compound  case  theory  remark  isotropic O-17 hyperfine coupling of the atom with the most spin (charge state +1) [MHz]
O_i point defect near the interface of a-HfO₂ on a-InGaZnO₄  0.8 Å into the amorphous InGaZnO4 from interface 2, bonded to 1 Hf + 1 In + 1 O at charge +1, bonded to 1 Ga + 2 Hf at charge -2  hybrid DFT (HSE06)  one site in one model; this method missed its lab check  -45.4